According to optB88-vdW//rev-vdW-DF2, the reaction H2O* → OH* + H* on Ir(111) precovered with 1.9 (Cp) per nm² (1.61 nm² cell) (remark: the same calculation in rev-vdW-DF2 missed its lab check on clean surfaces' barriers; the layer has a lower arrangement that the search missed; counts from the reactant's rearranged layer; the top may be too high, as its layer is in a higher form than the reactant's; it binds differently on the clean surface; the clean surface's cell may differ in width) has a ΔΔE_TS (covered − clean, each vs. gas phase) of 0.07 eV. According to RPBE//rev-vdW-DF2, the reaction Mo(CH2CHCH2)Cp(CO)2* + O* → Mo(CH2CHCH2)Cp(CO)* + CO2* on Mo(321) precovered with 10.8 O per nm² (supercell area of 1.67 nm²) (remark: the barrier may be far too high, as the path may not begin at the reactant's lowest pose; the layer rearranges into a higher form than its reference, and a lower one may exist; the clean surface was searched harder than the layer; only an estimate, as no saddle converged; it binds differently on the clean surface; the clean surface's cell may differ in width) has a ΔΔE_TS (covered − clean, each vs. gas phase) of 4.39 eV. According to optB88-vdW//rev-vdW-DF2, the Langmuir–Hinshelwood step RhCl(CO)$_2$* + Si* → Rh(CO)$_2$* + SiCl* on the (211) surface of Rh precovered with 3.7 Si per nm² (supercell area of 1.07 nm²) (remark: the same calculation in rev-vdW-DF2 missed its lab check on clean surfaces' barriers; the clean surface's value is doubtful) has a ΔΔE_TS (covered − clean, each vs. gas phase) of -0.28 eV. According to RPBE//rev-vdW-DF2, the reaction Ru(dmpd)2* → Ru(CH3C(CH)CHC(CH2)CH3)(dmpd)* + H* on Ru(0001) precovered with 5.0 O per nm² (1.59 nm² cell, dmpd: 2,4-dimethylpentadienyl) has a ΔΔE_TS (covered − clean, each vs. gas phase) of 0.47 eV. According to RPBE//rev-vdW-DF2, the elementary step SiH$_3$Cl* → SiH$_2$Cl* + H* on CoSi(100) (Co/Si termination, Cl precoverage 8.5 nm⁻²) (supercell area of 1.17 nm²) (remark: the surface itself rearranges; it binds differently on the clean surface) has a ΔΔE_TS (covered − clean, each vs. gas phase) of 2.45 eV. At the RPBE//rev-vdW-DF2 level, the reaction Ru(tmm)(CO)3* → Ru(CO)3* + tmm* on Al-terminated RuAl(100) precovered with 5.0 C2H5 per nm² (1.61 nm² cell, tmm: trimethylenemethane) (remark: DFT didn't follow the whole path; it binds differently on the clean surface; the clean surface's value is doubtful) shows a ΔΔE_TS (covered − clean, each vs. gas phase) of 4.15 eV. At the rev-vdW-DF2 level, dissociation of adsorbed SiH$_3$Cl into SiH$_3$* and Cl* on the Ru/Si-terminated (110) surface of CsCl-type RuSi at an O precoverage of 13.4 nm⁻² (supercell area of 0.97 nm²) (remark: this method missed its lab check on clean surfaces' barriers; the layer has a lower arrangement that the search missed; the barrier may be too high, as the path starts above the reactants' lowest state; the surface itself rearranges; counts from the reactant's rearranged layer; the top may be too high, as its layer is in a higher form than the reactant's; may include a further rebuilding of the surface; it binds differently on the clean surface) shows a ΔΔE_TS (covered − clean, each vs. gas phase) of 3.11 eV. At the r²SCAN+rVV10//rev-vdW-DF2 level, the reaction Mo((CH3)3CN)2(N(CH3)2)2* → Mo(CH3C(CH2)(CH3)N)((CH3)3CN)(N(CH3)2)2* + H* on Si-terminated tetragonal MoSi2(112) precovered with 2.4 N(CH3)2 per nm² (1.65 nm² cell) (remark: the same calculation in rev-vdW-DF2 missed its lab check on clean surfaces' barriers; the layer rearranges into a higher form than its reference, and a lower one may exist; the clean surface was searched harder than the layer; it binds differently on the clean surface) shows a ΔΔE_TS (covered − clean, each vs. gas phase) of 0.75 eV.